Calculated properties

According to DFT (r2SCAN), tetragonal CoSiTh [P4/nmm] has a maximum local magnetic moment of 1.03 Bohr magnetons, a net magnetization of 0.25 T, an absolute spin polarisation at the Fermi level of 76 % and an energy by which FM order is favored over the best competing order of 22.6 meV per magnetic atom.